Simulation summary

Ge on Hf's site near the interface of amorphous HfO2 on amorphous SiO2, 0.1 Å into the amorphous HfO2 from interface 2, at a site bonded to 7 O / DFT-HSE06 (remark: one site in one model; includes a wider rearrangement of the stack; involves a charge at which the stack's own anions bond to each other; not converged with the cell's size; this method missed its lab check) / U_eff (q = +1): -1.83 eV
Al vacancy near the pseudomorphic Al0.25Ga0.75N/GaN(0001) interface, in Al0.25Ga0.75N, 6.1 Å from interface 2 (GaN (000-1), N face, against Al0.25Ga0.75N), 4 N neighbours / TASK (remark: one site in one model; the defect moves or rebonds away from this site; a broken-symmetry spin state; the same calculation in HSE06 missed its lab check) / U_eff (q = +2): -1.02 eV / U_eff (q = +1): 0.35 eV